{"compound": "bare TiN(100)", "system": "one impact of a neutral 25 eV H atom, incident along the normal, on a line that passes 1.08 Å from N at the top and 1.12 Å from Ti 0.2 Å below the top, slab at 0 K, depths below the host's highest atom, negative above it", "method": "r²SCAN molecular dynamics", "remark": "the total energy wasn't well conserved; one trajectory, not a mean; leaves out the loss to the electrons, which may be larger", "potential energy gain after 68.5 fs [eV]": 7.57}
{"compound": "surface obtained by adding 4.8 Br atoms per nm² to bare Mo(110)", "system": "recoil ejection of MoBr from the surface, outward-normal kick to the whole MoBr group incl. shared ligands, 10 Mo-Mo and 2 Br-Mo bonds to the surface, Mo 2.13 Å below the highest atom, 0.84 nm² cell, 0 K, single trajectory at 9.63 eV recoil", "method": "r²SCAN molecular dynamics", "potential energy gain after 16.52 fs [eV]": 1.17, "potential energy gain after 34.82 fs [eV]": 2.73, "potential energy gain after 55.21 fs [eV]": 4.02, "potential energy gain after 74.14 fs [eV]": 4.90, "potential energy gain after 103.08 fs [eV]": 6.04, "potential energy gain after 132.84 fs [eV]": 6.79}
{"compound": "α-cristobalite SiO2(101) with 4.9 Si-CH3 per nm²", "system": "recoil ejection of Si(CH3) from the surface, Si(CH3) with 3 Si-O bonds to the surface given 27.35 eV of translational energy straight out along the normal, its Si starting 2.42 Å under the highest atom, single run in a 1.63 nm² cell at 0 K", "method": "r²SCAN molecular dynamics", "potential energy gain after 259.41 fs [eV]": 16.84, "potential energy gain after 302.91 fs [eV]": 16.36}
{"compound": "fluorinated anatase TiO2(101), with 5.2 terminal F and 5.2 bridging F per nm²", "system": "recoil ejection of O from the surface, PKA: O with 3 O–Ti bonds to the surface, depth from topmost atom: 1.99 Å, E_PKA = 11.64 eV, direction: outward normal, cell: 1.16 nm², temperature: 0 K, one trajectory", "method": "r²SCAN molecular dynamics", "potential energy gain after 4.6 fs [eV]": 0.90, "potential energy gain after 9.59 fs [eV]": 3.52, "potential energy gain after 14.62 fs [eV]": 6.32, "potential energy gain after 22.68 fs [eV]": 7.54, "potential energy gain after 32.88 fs [eV]": 8.39, "potential energy gain after 43.87 fs [eV]": 9.23}
{"compound": "fluorinated monoclinic HfO2 (001) bearing 7.6 bridge-bonded F/nm², then modified by 0.9/nm² substitutions of 2 F for an O", "system": "recoil ejection of HfF from the surface, Hf at z_top − 2.23 Å (z_top = highest atom), HfF kicked as one unit along the outward normal with its shared ligands, bonded to the surface via 5 Hf-O, 1 Hf-F and 1 F-Hf, A = 1.06 nm², T = 0 K, 27.05 eV recoil, single trajectory", "method": "r²SCAN molecular dynamics", "potential energy gain after 87.99 fs [eV]": 10.95, "potential energy gain after 104.06 fs [eV]": 12.16, "potential energy gain after 124.35 fs [eV]": 13.69, "potential energy gain after 146.35 fs [eV]": 14.90, "potential energy gain after 167.07 fs [eV]": 14.73, "potential energy gain after 191.78 fs [eV]": 14.18}
{"compound": "Si0.5Ge0.5(100)-2×1 passivated with one chlorine atom per dimer atom", "system": "one impact of a neutral 50 eV Ar atom, 75° off-normal incidence, trajectory 1.85 Å from Cl sitting 1.9 Å above the top and 1.08 Å from Cl sitting 2.0 Å above the top, 0 K substrate, depths referenced to the uppermost host atom, positive downward, negative above it", "method": "r²SCAN molecular dynamics", "remark": "one trajectory, not a mean", "potential energy gain after 25.9 fs [eV]": 0.02, "potential energy gain after 30.1 fs [eV]": 0.17, "potential energy gain after 68.2 fs [eV]": 2.52, "potential energy gain after 84.8 fs [eV]": 7.02, "potential energy gain after 104 fs [eV]": 2.99, "potential energy gain after 140.4 fs [eV]": 4.74}
{"compound": "surface of amorphous InGaZnO4, initially bare, with 7.7 HF per nm² added", "system": "recoil ejection of H2O from the surface, single trajectory, recoil energy 1.765 eV, whole H2O group kicked along the outward surface normal, 1 O–Zn bond to the surface, group's O atom 0.65 Å below the topmost atom, 1.16 nm² cell, 0 K", "method": "r²SCAN molecular dynamics", "remark": "may be off, as the trajectory didn't conserve energy well; a learned potential made the glass", "potential energy gain after 13.3 fs [eV]": 0.42, "potential energy gain after 26.8 fs [eV]": 0.76, "potential energy gain after 44.8 fs [eV]": 1.03, "potential energy gain after 64.3 fs [eV]": 1.20, "potential energy gain after 85.3 fs [eV]": 1.26, "potential energy gain after 109.3 fs [eV]": 1.30}
{"compound": "surface obtained by adding 16.7 S atoms per nm² to bare Cu(110)", "system": "recoil ejection of S from the surface, 5.734 eV primary knock-on atom S in the topmost position, 4 S–Cu bonds to the slab, directed along the normal toward vacuum, 0.72 nm² cell, 0 K, one simulation", "method": "r²SCAN molecular dynamics", "potential energy gain after 9.11 fs [eV]": 0.66, "potential energy gain after 19.53 fs [eV]": 2.08, "potential energy gain after 32.38 fs [eV]": 3.35, "potential energy gain after 45.71 fs [eV]": 4.03, "potential energy gain after 66.15 fs [eV]": 4.63, "potential energy gain after 91.38 fs [eV]": 4.94}